Simulation summary

GaN(10-10), with one OH on each top Ga and one H on each top N, etch step *NH + HF(g) → F (on 1 Ga) + *NH-H (HF splitting its H-F bond), 0.99 nm² cell / r²SCAN+rVV10 / zero-point correction to the activation barrier (from the adsorbed state): -0.09 eV / zero-point correction to the transition-state energy (relative to the separated reactants): -0.01 eV / zero-point correction to the adsorption energy before reaction: 0.08 eV / zero-point correction to the reaction energy (from the separated reactants to the product): 0.12 eV